Simulation summary

Cu2NiAlS4 [Pc] by r2SCAN => mean atomic volume 17.9 Å3/atom
CaTbAlTe4 [Pnma, orthorhombic] by HSE06 (remark: 4f levels left out) => calculated band gap E_g 2.02 eV
TiSi6(BH4)4F24 [C2, monoclinic] by HSE06 => calculated band gap E_g 4.66 eV
ZnIn3V4O16 [P2/m, monoclinic] by r²SCAN+U => elastic shear modulus 37 GPa, Young's modulus 97 GPa
Ba2VS4 [Pnma] by r2SCAN (remark: the magnetic order is undecided) => total magnetic moment per atom 0.14 μ_B/atom
Mg4W13Ru12(321) surface [I-43m, cubic] by r2SCAN => E_surf 2.83 J/m²
RbHg4In2Ga3Se6S6 [P1], (010) surface by r2SCAN => E_surf 0.26 J/m²
Be13Se15 [Pmmn] by r²SCAN+rVV10 => mean atomic volume 17.7 Å3/atom
SrNiO3 [Pnma, orthorhombic] by r²SCAN+rVV10 => mean atomic volume 11.8 Å3/atom
K7Cu6Au22 [C2/m, monoclinic] by r2SCAN => elastic shear modulus 23 GPa, Young's modulus 62 GPa
Tl(OH)2F [C2] by r²SCAN+rVV10 => mass density 6.81 g/cc, cohesive energy 3.42 eV atom⁻¹
RaNbO3 [P63/mmc], (11-22) surface by r²SCAN+rVV10 (remark: may be polar) => E_surf 1.39 J/m²
Sc2O [P-3m1, trigonal] by r²SCAN+rVV10 => mean atomic volume 15.3 Å3/atom
Hf3IrPtCuInSnSb(0001) surface [P3m1, trigonal] by r2SCAN => E_surf 1.58 J/m²
Ba3NiScGeO4 [P4/nmm], (001) surface, no spin by r²SCAN+rVV10 => work function 1.22 eV
GeV2MoO10 [P-1, triclinic], element: O, face: (0 0 1) by r²SCAN+U => O vacancy formation energy E_vac at the surface 2.78 eV
Ir4Be3Zn [P4/mmm], (001) surface by RPBE => energy of hydrogen adsorption with the revised Perdew–Burke–Ernzerhof (RPBE) functional -0.47 eV, *OH adsorption energy ΔE from RPBE -0.20 eV, ΔE_H* − ΔE_OH* from RPBE -0.27 eV
LiCu2PSe4 [I-4, tetragonal] by HSE06+D3 => calculated band gap E_g 1.78 eV
Ag3Ga2(AsO4)3 [Ia-3d], (110) surface by r2SCAN => E_surf 1.26 J/m²
LiNiSn [Pnma], (101) surface by RPBE => energy of hydrogen adsorption with the revised Perdew–Burke–Ernzerhof (RPBE) functional -0.40 eV
Na2ReO4(001) surface [I4/mmm, tetragonal] by r2SCAN => E_surf 0.43 J/m²
TlY2Pa3O12(01-13) surface [P-3m1, trigonal] by r2SCAN (remark: may be polar) => E_surf 1.10 J/m²
KPa2ScP4 [R-3m] by r2SCAN => mean atomic volume 23.9 Å3/atom
NiSnGe2As4 [I-42m, tetragonal] by HSE06+D3 => mean atomic volume 22.2 Å3/atom